We ran HISS on oxygen-vacancy–sulfur complex near the interface of an amorphous La2O3 film on amorphous SiO2 (1.8 Å into the amorphous La2O3 from interface 1) (remark: one site in one model; a metastable level in HSE06; the defect moves or rebonds away from this site; includes a wider rearrangement of the stack; an unsure charge correction; its depth differs with its charge; the same calculation in HSE06 missed its lab check) and found that its trap energy E_T − E_V for the +5/+4 transition, with respect to the a-La2O3 valence band is 2.01 eV, its trap energy E_T − E_V for the +4/+3 transition, with respect to the a-La2O3 valence band is 3.90 eV, its trap energy E_T − E_V for the +3/+2 transition, with respect to the a-La2O3 valence band is 1.27 eV and its trap energy E_T − E_V for the +2/+1 transition, with respect to the a-La2O3 valence band is 4.01 eV.

We ran HSE on near-interfacial H_i defect in an a-La2O3/a-HfO2 stack (0.1 Å into the amorphous La2O3 from interface 1, bonded to 1 O at charge +1, bonded to 1 Hf + 2 La at charge -1) (remark: one site in one model; a metastable level; the H stays a proton, with its electrons on the stack's own atoms; this method missed its lab check) and found that its trap energy E_T − E_V for the +1/0 transition, with respect to the a-La2O3 valence band is 4.20 eV, its E_c − E(+1/0), amorphous La2O3 is 0.52 eV, its trap energy E_T − E_V for the +1/0 transition, with respect to the a-HfO2 valence band is 4.88 eV, its E_c − E(+1/0), amorphous HfO2 is 0.67 eV, its trap energy E_T − E_V for the 0/-1 transition, with respect to the a-La2O3 valence band is 2.02 eV and its E_c − E(0/-1), amorphous La2O3 is 2.71 eV.